According to hybrid DFT (HSE06), BaPd2Bi2 [P21/m] (r2SCAN structure, axes b < a < c) (remark: without dispersion, so weakly bound layers or chains may lie too far apart) has a ⟨vF⟩ of 6.79 ×10⁵ m/s. At the LAK level, K2Mg5Sn3 [I4/mmm] (r2SCAN structure) shows a ⟨vF⟩ of 3.37 ×10⁵ m/s. At the r2SCAN + SOC level, LuPdGa [Pnma] (r2SCAN structure, axes b < a < c) shows a ⟨vF⟩ of 5.41 ×10⁵ m/s. According to DFT (r2SCAN), LaRu₃B₂ [P6/mmm] (structure optimized with r2SCAN) has a ⟨vF⟩ of 4.48 ×10⁵ m/s. At the LAK level, LaNi₂Al₃ [Cmcm] (crystal structure from r²SCAN, lattice constants ordered c < b < a) shows a ⟨vF⟩ of 4.57 ×10⁵ m/s. According to r2SCAN + SOC, LaPt₂Si₂ [P4/nmm] (structure optimized with r2SCAN) has a ⟨vF⟩ of 5.21 ×10⁵ m/s. According to r2SCAN + SOC, La₃GaBr₃ [Pm3̄m] (structure optimized with r2SCAN) (remark: without dispersion, so weakly bound layers or chains may lie too far apart) has a ⟨vF⟩ of 5.51 ×10⁵ m/s. According to LAK, C49 zirconium disilicide (structure optimized with r2SCAN, axes chosen so that b > a > c) has a ⟨vF⟩ of 7.03 ×10⁵ m/s. According to hybrid DFT (HSE06), LaPd₂Ga [Pnma] (crystal structure from r²SCAN, lattice constants ordered c < b < a) has a ⟨vF⟩ of 4.44 ×10⁵ m/s. According to hybrid DFT (HSE06), Sc₂Ir₅SiB₂ [P4/mbm] (structure optimized with r2SCAN) has a ⟨vF⟩ of 5.71 ×10⁵ m/s. At the LAK level, HfGeTe [P4/nmm] (structure optimized with r2SCAN) shows a ⟨vF⟩ of 8.51 ×10⁵ m/s. At the DFT (PBEsol) level, La₂Rh₇ [R3̄m] (structure optimized with r2SCAN) shows a ⟨vF⟩ of 2.85 ×10⁵ m/s. At the hybrid DFT (HSE06) level, orthorhombic tungsten(IV) telluride (r2SCAN-relaxed structure, a < b < c) (remark: without dispersion, so weakly bound layers or chains may lie too far apart; its Fermi surface is small, so slight doping could change this greatly; this method found a gap on its coarse mesh, which may be false) shows a ⟨vF⟩ of 4.09 ×10⁵ m/s. According to DFT (PBEsol), SrPd₂P₂ [I4/mmm] (structure optimized with r2SCAN) has a ⟨vF⟩ of 6.57 ×10⁵ m/s. According to LAK, LiTi₃S₆ [P3̄m1] (structure optimized with r2SCAN) (remark: without dispersion, so weakly bound layers or chains may lie too far apart) has a ⟨vF⟩ of 3.21 ×10⁵ m/s. At the LAK level, Y5S7 [C2/m] (r2SCAN structure, axes b < c < a) shows a ⟨vF⟩ of 5.93 ×10⁵ m/s.